Calculated properties

Within r²SCAN+rVV10, the (101) face of Ge5Na2Ni3 (Ibam) (spin-unpolarized) is found to have a work function of 3.96 eV.

CuSe4Tl2V (C2) was studied in DD-r²SCANH with spin-orbit coupling, where its excess of the least direct gap over the band gap by DD-r2SCANH equals 0.40 eV.

Within r²SCAN+U, Ca8Ni15O40P (Pm) is found to have a bulk modulus of 91 GPa.

Within r²SCAN, the (11-20) face of InO6Sc3 (R3) is found to have a surface energy of 1.63 J/m².